DFT results

Q: What does r2SCAN shifted to the HSE06 gap give for Bi3ScO6 in P21/c?
A: The direct absorption edge (α = 1 μm⁻¹) is 3.63 eV, the calculated onset energy in excess of the band gap E$_{g}$ is 0.30 eV, the direct absorption edge (α = 10 μm⁻¹) is 4.02 eV, the direct optical absorption coefficient α at λ = 589 nm is 0.00 per μm and the photovoltaic efficiency limit of a 0.5 μm film from direct optical transitions is 0.8 %.

Task: estimate the DFT (r2SCAN) result for orthorhombic UPtGe in Pnma (remark: metallic, and in good metals electrons carry most of the heat).
Answer: Pugh ratio (K/G) 2.29, longitudinal wave velocity 3.69 km s⁻¹, speed of sound (transverse waves) 1.94 km s⁻¹, average acoustic velocity 2.17 km s⁻¹, Θ$_{D}$ 237 K and minimum lattice thermal conductivity 0.57 W/(m K)

Q: What does r2SCAN+U give for monoclinic BiGa$_{2}$CrO$_{6}$ in C2/c?
A: The average chromium spin moment with its induced spin polarisation included is 3 μB.

Task: estimate the r2SCAN+U shifted to the HSE06 gap result for AlWO4 in C2/m.
Answer: calculated onset energy in excess of the band gap E$_{g}$ 0.17 eV, direct absorption edge (α = 10 μm⁻¹) 3.85 eV, direct optical absorption coefficient α at λ = 589 nm 0.00 per μm and photovoltaic efficiency limit of a 0.5 μm film from direct optical transitions 7.9 %

Task: estimate the DFT (r2SCAN) result for monoclinic Ni(IO$_{3}$)$_{2}$ (nickel iodate) in P2$_{1}$.
Answer: antiferromagnetic-to-paramagnetic transition temperature 3.2 K, T$_{MF}$ 5.5 K, Weiss constant θ -1.9 K, bandwidth of the spin-wave dispersion 3.2 meV, maximum spin wave speed c$_{max}$ 1.0 km s⁻¹ and minimum spin-wave velocity 0.14 km s⁻¹

Q: What does DFT (r2SCAN) give for hexagonal La$_{5}$Sn$_{3}$O in P6$_{3}$/mcm?
A: The elastic modulus c$_{11}$ is 118 GPa, the elastic modulus c$_{12}$ is 39.2 GPa, the elastic modulus c$_{13}$ is 39.0 GPa, the elastic modulus c$_{33}$ is 86.9 GPa and the elastic modulus c$_{44}$ is 33.7 GPa.

Q: What does r2SCAN+U give for monoclinic Sm$_{2}$MnTiO$_{6}$ in P2$_{1}$/c?
A: The shear elastic modulus is 77.1 GPa, the E-modulus is 201 GPa, the Poisson ratio is 0.31, the ρ is 6.82 g/cc, the bulk modulus B is 173 GPa and the elastic anisotropy index Aᵁ is 0.19.

Task: estimate the r2SCAN+rVV10 result for Cu2SO4 in Fddd.
Answer: average Bader charge of Cu 0.72 e, average Bader charge of S 4.06 e and average Bader charge of O -1.38 e